Computed values

Formula; Space group; Case; Theory; Result
Ru2SrGeAs; I4mm, #107; neutral interstitial strontium, 25 atoms/cell; DFT (r2SCAN); electronic density of states near the Fermi level (within about 0.4 eV) 0.384 states/eV per atom
VTi2ZrS8; P-1, #2; neutral sulfur vacancy (site 3 of 4), 36 atoms/cell; r2SCAN+D3(BJ)-ATM; "electronic density of states near the Fermi level (within about 0.4 eV) 0.257 states/eV per atom; spin polarisation in the vicinity of the Fermi level 80.08 %; cell spin magnetic moment 5 μB; maximum local spin moment 1.650 μB"
Nb3V2C2N3; P3m1; neutral V-on-Nb antisite (site 3 of 3), 40-atom cell; DFT-PBEsol; electronic density of states near the Fermi level (within about 0.4 eV) 0.537 states/eV per atom
CuPt; Pmc2_1, #26; aluminum-on-platinum substitution (next to 9 Cu and 3 Pt), 1 out of 12; DFT-PBEsol; electronic density of states near the Fermi level (within about 0.4 eV) 0.601 states/eV per atom
ZrTaNi4Si4; Cmmm; -; DFT-PBEsol; "electronic density of states near the Fermi level (within about 0.4 eV) 0.573 states/eV per atom; polycrystalline shear modulus in the Voigt-Reuss-Hill approximation 86.32 GPa; Young's modulus (Voigt–Reuss–Hill average) 226.5 GPa; largest normal-mode wavenumber at the simulation cell's Brillouin-zone center 538.2 1/cm; enthalpy of mixing ΔH_mix from the I4/mmm end members TaNi2Si2 and ZrNi2Si2 5.358 meV atom⁻¹; isotropic Poisson ratio (VRH) 0.312"
Zn8Pd4Y; C2/m, #12; aluminum-on-zinc substitution (12-fold site), 1 out of 16; DFT-PBEsol; electronic density of states near the Fermi level (within about 0.4 eV) 0.425 states/eV per atom
Cu4La2MgSi3; P-4m2, #115; indium-on-magnesium substitution, 1 out of 4; DFT (r2SCAN); electronic density of states near the Fermi level (within about 0.4 eV) 0.384 states/eV per atom
Ta5Se8; C2/m, #12; sulfur-on-selenium substitution (site 1 of 3), 1 out of 16; DFT (r2SCAN); electronic density of states near the Fermi level (within about 0.4 eV) 0.509 states/eV per atom
Al12Sr; C2/m, #12; zinc-on-aluminum substitution (site 3 of 3), 1 out of 24; hybrid DFT (HSE06); electronic density of states near the Fermi level (within about 0.4 eV) 0.361 states/eV per atom
BiRu2O6; P-31m, #162; neutral interstitial bismuth, 27 atoms/cell; DFT-PBEsol; electronic density of states near the Fermi level (within about 0.4 eV) 0.683 states/eV per atom
1T-HfTe2; -; neutral tellurium vacancy, 27 atoms/cell; r2SCAN+D3(BJ); electronic density of states near the Fermi level (within about 0.4 eV) 0.395 states/eV per atom
La3Pd4Zn4; C2/m; -; hybrid DFT (HSE06); electronic density of states near the Fermi level (within about 0.4 eV) 0.452 states/eV per atom
AuVHf2C; P4/mmm, #123; neutral vanadium vacancy, 30 atoms/cell; DFT (r2SCAN); "electronic density of states near the Fermi level (within about 0.4 eV) 0.500 states/eV per atom; spin polarisation in the vicinity of the Fermi level -3.27 %; cell spin magnetic moment 7.327 μB; maximum local spin moment 1.599 μB"
ordered W2.5Mo2.5Ge3; P1, #1; -; r2SCAN+SOC; electronic density of states near the Fermi level (within about 0.4 eV) 0.601 states/eV per atom
RuAl5; I4/mcm; Pt substituting for Ru, 1 in 8; DFT (LDA); electronic density of states near the Fermi level (within about 0.4 eV) 0.423 states/eV per atom
Ta4V5WC5; P3m1; B substituting for C (site 1 of 5), 5% B; hybrid DFT (HSE06); electronic density of states near the Fermi level (within about 0.4 eV) 0.298 states/eV per atom